[r2SCAN meta-GGA] amorphous Mo₅₄W₆B₄₀ (at.%) (remark: a learned potential made the glass; not converged): thermoelectric power (TEP) at room temperature = -2.6 μV/K
[r2SCAN meta-GGA] amorphous Zr60B26Ta14 (remark: a learned potential made the glass; not converged): thermoelectric power (TEP) at room temperature = 2.1 μV/K
[r2SCAN meta-GGA] amorphous Mo57N24Zn19 (remark: a learned potential made the glass; not converged): thermoelectric power (TEP) at room temperature = -0.6 μV/K
[r2SCAN meta-GGA] amorphous W₇₈Ti₂₂ (at.%) (remark: a learned potential made the glass; some cells are partly ordered; not converged): thermoelectric power (TEP) at room temperature = 1.1 μV/K
[r2SCAN meta-GGA] amorphous Ta₄₀Ti₃₆Si₂₄ (at.%) (remark: a learned potential made the glass; not converged): thermoelectric power (TEP) at room temperature = -0.9 μV/K
[r2SCAN meta-GGA] amorphous Ca₆₀Al₂₀Ga₂₀ (remark: a learned potential made the glass; not converged): thermoelectric power (TEP) at room temperature = 1.4 μV/K
[r2SCAN meta-GGA] amorphous W49Zn29Al22 (remark: a learned potential made the glass; some cells are partly ordered; not converged): thermoelectric power (TEP) at room temperature = -1.8 μV/K
[r2SCAN meta-GGA] amorphous Ni₆₀Nb₄₀ (remark: a learned potential made the glass; not converged): thermoelectric power (TEP) at room temperature = -0.4 μV/K
[r2SCAN meta-GGA] amorphous W₇₅Hf₁₁Ni₈Si₆ (at.%) (remark: a learned potential made the glass; some cells are partly ordered; not converged): thermoelectric power (TEP) at room temperature = 0.9 μV/K
[r2SCAN meta-GGA] amorphous W76Si24 (remark: a learned potential made the glass; not converged): thermoelectric power (TEP) at room temperature = -3.4 μV/K
[r2SCAN meta-GGA] amorphous Zr66Si34 (remark: a learned potential made the glass; not converged): thermoelectric power (TEP) at room temperature = 0.1 μV/K
[r2SCAN meta-GGA] amorphous Ni₅₀W₃₀B₂₀ (remark: a learned potential made the glass; not converged): thermoelectric power (TEP) at room temperature = 1.4 μV/K
[r2SCAN meta-GGA] amorphous W₅₈Ta₃₇Y₅ (at.%) (remark: a learned potential made the glass; some cells are partly ordered; not converged): thermoelectric power (TEP) at room temperature = -1.2 μV/K
[r2SCAN meta-GGA] amorphous W₇₀Si₁₃B₁₇ (at.%) (remark: a learned potential made the glass; not converged): thermoelectric power (TEP) at room temperature = -1.2 μV/K
[r2SCAN meta-GGA] amorphous Ti₅₅La₂₇Nb₁₈ (at.%) (remark: a learned potential made the glass; the alloy has partly unmixed; not converged): thermoelectric power (TEP) at room temperature = 0.1 μV/K
[r2SCAN meta-GGA] amorphous Ti63W23B14 (remark: a learned potential made the glass; some cells are partly ordered; not converged): thermoelectric power (TEP) at room temperature = 2.5 μV/K